First-principles data

When the gas-phase reaction Hf(nPr)4 → Hf(nPr)3 + nPr is calculated with ωB97M(2)//PBE0-D3(BJ) (remark: not checked against measurements), the bond dissociation enthalpy at 298 K is 327.4 kJ/mol. We ran scalar-relativistic r2SCAN on the Ag + Au system (two neutral atoms in free space) (lowest-energy state found, with respect to the isolated atoms) (remark: not checked against measurements) and found that its interaction energy (1.5 Å apart) is 32.82 eV, its interaction energy (1.6 Å apart) is 20.38 eV, its interaction energy (1.8 Å apart) is 6.656 eV, its interaction energy (2 Å apart) is 0.806 eV, its interaction energy (2.2 Å apart) is -1.482 eV and its interaction energy (2.4 Å apart) is -2.191 eV.